Formula; Method; Remark; Dissociation energy at 0 K [eV]
gas-phase dissociation GeMeF → GeF + CH3; PBE0-D3(BJ)//ωB97X-D3(BJ); not checked against measurements; 2.73
gas-phase dissociation SiF3(NHtBu) → SiF3 + NHtBu; PBE0-D3(BJ)//ωB97X-D3(BJ); not checked against measurements; 4.68
the gas-phase dissociation SiH2(OMe) → SiH(OMe) + H; CCSD(T)//ωB97X-D3(BJ); not checked against measurements; 2.29
gas-phase dissociation SiMe(SH) → SiMe + SH; ωB97M-V//ωB97X-D3(BJ); not checked against measurements; 3.85